Simulation summary

## (101) surface of α-cristobalite SiO2 bearing 2.4 trimethylsiloxy and 2.4 OH groups per square nanometer, C atom (in C6H10; bonded to 2 H and 2 C; one of 2 alike) of reacted 3-hexyne (turned into C7H13 (with CH3 from the slab, on Si)), at a coverage of 0.61/nm²
r2SCAN ΔSCF on r2SCAN+rVV10 geometries results
remark: its lab check passed, but had no case like this; one of several forms of this termination; other products may be lower
C 1s core ionization energy (relative to the vacuum level of the surface with no adsorbate, calibrated using one experimental peak): 289.16 eV

## clean Mo(110), C atom (in C2H5S; bonded to 2 H, C and S) of the adsorbed product of the step EtSH → SEt* + H* (EtSH dissociates at a bond to H), at a coverage of 0.89/nm²
PBEsol ΔSCF on r2SCAN+rVV10 geometries results
remark: its lab check passed, but had no case like this; the product may have lower forms
BE(C 1s) relative to the Fermi edge with single-line experimental calibration: 284.97 eV

## 0.25 ML O(hcp)/Ru(0001)-(2×2), C atom (bonded to 2 H, C and Ru) of intact adsorbed RuCpEt(CO)2, at a coverage of 0.99/nm²
r2SCAN ΔSCF on r2SCAN+rVV10 geometries results
remark: its lab check passed, but had no case like this; at best metastable, as a reacted form is lower
BE(C 1s) relative to the Fermi edge with single-line experimental calibration: 283.42 eV

## bare, unpassivated (0001) surface of the α polymorph of Al2O3, C atom (bonded to 3 H and Ga; C-Ga 1.98 Å) of intact adsorbed GaMe3, at a coverage of 0.73/nm²
HSE06 ΔSCF on r2SCAN+rVV10 geometries results
remark: its lab check passed, but had no case like this; at best metastable, as a reacted form is lower
C 1s core ionization energy (relative to the vacuum level of the surface with no adsorbate, calibrated using one experimental peak): 289.14 eV